Simulation summary

formula, symmetry, system, theory, remark, result
stibiocolumbite (NbSbO4), -, "antimony vacancy, at the chemical potential limit most favorable to the defect", r²SCAN with HSE06 band edges, further charges may be stable, defect formation energy at the valence band maximum (q = +1) 4.28 eV; defect formation energy at the valence band maximum (q = -1) 5.00 eV; defect formation energy at the valence band maximum (q = -3) 6.95 eV
silicon(IV) sulfide (SiS2), No. 14, "phosphorus at the silicon position, at the chemical potential limit most favorable to the defect", r²SCAN+rVV10 with HSE06 band edges, -, defect formation energy at the valence band maximum (q = +1) -1.35 eV; defect formation energy at the valence band maximum (q = 0) 1.08 eV; defect formation energy at the valence band maximum (q = -1) 3.68 eV
Ge2SeS, Pmc21, "S on Se's site, in the growth that favours it most", r²SCAN+rVV10 with HSE06 band edges, -, defect formation energy at the valence band maximum (q = 0) -0.10 eV
MgCdTe2, Pmc21, "Co on Mg's site, in the growth that favours it most", r²SCAN+rVV10 with HSE06 band edges, -, defect formation energy at the valence band maximum (q = +2) 1.09 eV; defect formation energy at the valence band maximum (q = +1) 0.57 eV; defect formation energy at the valence band maximum (q = 0) 0.54 eV; defect formation energy at the valence band maximum (q = -1) 2.42 eV